Simulation summary

We ran r²SCAN on Ta6S (C2/c) and found that its shear modulus is 82 GPa and its Young's modulus is 217 GPa. When Sc₅SbTe₅ (C2/m, no. 12) is calculated with r²SCAN, the shear modulus is 36 GPa and the Young's modulus is 90 GPa. We ran r²SCAN+rVV10 on NaSn₂Se₃ (Immm, no. 71) and found that its shear modulus is 25 GPa and its Young's modulus is 64 GPa. When CaSe₃ (P4̄2₁m, no. 113) is calculated with r²SCAN, the shear modulus is 19 GPa and the Young's modulus is 49 GPa. We ran r²SCAN on Zr2SeS2 (C2/m) and found that its shear modulus is 47 GPa and its Young's modulus is 117 GPa. We ran r²SCAN+rVV10 on cerium tetraboride (CeB₄) (P4/mbm, no. 127) and found that its shear modulus is 178 GPa and its Young's modulus is 404 GPa. When Pd₈InAl₂ (C2/m, no. 12) is calculated with r²SCAN, the shear modulus is 47 GPa and the Young's modulus is 129 GPa. When Na₂Sn₂Se₃ (P2₁/c, no. 14) is calculated with r²SCAN+rVV10, the shear modulus is 11 GPa and the Young's modulus is 30 GPa.